With DFT-r2SCAN, we obtain for monoclinic Mg3Ru(SO4)4(112) (C2/m, monoclinic) an E_surf of 0.80 J/m2. With r2SCAN+rVV10, we obtain for tetragonal Ba40RuBi16O15(100) (I4mm, tetragonal) an E_surf of 0.82 J/m2. Calculations on monoclinic Ti7O13(001) (C2/m, monoclinic) with DFT-r2SCAN yield an E_surf of 0.63 J/m2. Calculations on monoclinic WNiP6(10-1) (C2/m, monoclinic) with DFT-r2SCAN (remark: perhaps lowered by a distortion) yield an E_surf of 0.56 J/m2. Calculations on fluorite-type AuIn2(111) with DFT-r2SCAN yield an E_surf of 0.65 J/m2. With DFT-r2SCAN, we obtain for epsilon-bismuth oxide(110) an E_surf of 0.20 J/m2. Calculations on tetragonal V3WRe4OsAl(105) (I4/mmm, tetragonal) with DFT-r2SCAN yield an E_surf of 3.56 J/m2. Calculations on tetragonal TaPt7(101) (P4/mmm, tetragonal) with DFT-r2SCAN yield an E_surf of 2.12 J/m2. Calculations on triclinic GdCuHg10Se4S8(010) (P1, triclinic) with r2SCAN+rVV10 yield an E_surf of 0.36 J/m2. With DFT-r2SCAN, we obtain for rhombohedral MgSc2SnO6(11-20) (R-3, rhombohedral) an E_surf of 1.34 J/m2. Calculations on orthorhombic TiTa3Si2(013) (F222, orthorhombic) with DFT-r2SCAN yield an E_surf of 2.60 J/m2. With DFT-r2SCAN, we obtain for orthorhombic Sc2TeS2(100) (Fddd, orthorhombic) an E_surf of 0.46 J/m2.